First-principles data

LAK on r2SCAN geometries predicts that the O atom (of those within 4 Å) whose 1s level changes most at an O vacancy (charge 0) in InGaZnO4 in a low-density amorphous state at 5.24 g/cm³ (remark: such values missed their lab check; a learned potential made the glass; some sites aren't minima in HSE06; some sites include a lasting rearrangement of the glass) has a ¹⁷O NMR quadrupolar coupling magnitude abs(C_Q), averaged over 32 sites of 3.78 MHz, a min abs(C_Q) of ¹⁷O over 32 sites of 1.13 MHz, a largest absolute ¹⁷O quadrupole coupling constant C_Q among 32 sites of 5.73 MHz, a spread (1 s.d.) in the absolute value of the nuclear quadrupole coupling constant C_Q of ¹⁷O among 32 sites of 1.38 MHz, an average absolute ¹⁷O quadrupole coupling constant C_Q for the 4 sites where O is bonded to 1 Ga and 2 Zn of 5.03 MHz and an average absolute ¹⁷O quadrupole coupling constant C_Q for the 3 sites where O is bonded to 1 Ga and 3 Zn of 2.23 MHz.
rev-vdW-DF2 gives CCHCO* dissociation into CHC* and CO* on Ru(0001) a transition-state C–C bond length for the bond being broken of 2.02 Å, a modulus of the imaginary harmonic frequency of the transition structure on a rigid slab of 455 cm^-1, a net adsorbate charge at the transition state from Bader analysis of -1.05 e and a ΔE_ZPE‡ for the forward reaction of -0.10 eV.
ωB97M-V/C-PCM//B3LYP-D4 gives Ge–O bond cleavage in GeH3-OH by HF with H3O⁺ in aqueous solution (associative mechanism, 3 additional explicit waters, preformed etchant complex at 1 mol/L) (remark: this method missed its lab check; the change with temperature is unreliable; rough, as its top isn't a saddle) a lg(k/s⁻¹) per bond from Eyring theory at 80 °C and c(preassociated etchant) = 1 mol/L of 8.6.
ωB97M-V without VV10//ωB97X-D3(BJ) predicts that gaseous Cr(OH) (name: hydroxochromium) has a total dipole moment of 3.02 D.
r2SCAN+rVV10 gives a periodically repeated stack of (001)-oriented TiO2 and ZrO2 layers on a common anatase lattice (1 and 1 cation planes in turn, stress-free, space group C2, the ideal anatase cell's axes a ≤ b) (remark: not checked against measurements) a mean polar displacement Δ_Ti along a of 0.112 Å, an avg. Ti polar shift ∥ b of 0.112 Å and a mean Ti polar displacement along the c axis of 0.000 Å.
r²SCAN predicts that InP (F-43m) with Ge on 6.25% of the P sites (1.2×10²¹ cm⁻³) (periodic array of neutral dopants, at the undoped r2SCAN+rVV10 lattice, no spin-orbit coupling) (remark: the same calculation in HSE06 missed its lab check) has a shift of the absorption edge to higher energy of 0.327 eV.
HSE06 gives interstitial O adjacent to interstitial O in α-aluminum(III) oxide (space group R-3c) (charge +2, spin 1, about C1 symmetry, nucleus: O with 3 Al at 1.86 to 2.16 Å and 1 O at 2.07 Å, with the most spin) a smallest-magnitude principal value of the ¹⁷O hyperfine tensor of 25.7 MHz, an intermediate-magnitude principal value of the ¹⁷O hyperfine tensor of 28.0 MHz, a ¹⁷O HFC principal value Aii (greatest in magnitude) of -134 MHz and a core-polarization contribution to the ¹⁷O isotropic hyperfine coupling constant of 46.2 MHz.
r2SCAN+rVV10 gives one NH3 molecule in Si32C16O48H32 supercell representing OSG (SiCOH) with one CH2 bridge per three oxygen bridges (at the bottleneck of one simulation cell, centered 1.92 Å from the nearest atom of the unperturbed glass, shortest guest–host contact H···H 1.93 Å) (remark: not checked against measurements; the glass is a bond-switching model; a lower path may be missing; the top is approximate, as no saddle converged) a permeation energy barrier ΔE_perm (top of the easiest pathway through the glass, with the free gas as zero) of 0.63 eV, an activation energy for diffusion, from the most stable site to the top of the easiest path through the glass of 1.14 eV and a ZPE correction to the permeation barrier of 0.14 eV.